PBEsol on HSE06 geometries predicts that a cobalt-on-lanthanum substitution (CoLa) in hexagonal lanthanum oxide (charge -2, spin 1, about C1 symmetry, nucleus: La with 7 O at 2.36 to 2.74 Å and 1 Co at 3.08 Å, 3.08 Å from the atom with the most spin) (remark: hardly checked against measurements for such a metal; the isotropic part lacks core polarization) has an A_iso(¹³⁹La) of -3.64 MHz and a lanthanum-139 axial hyperfine parameter b (with A∥ = a + 2b) of -0.54 MHz.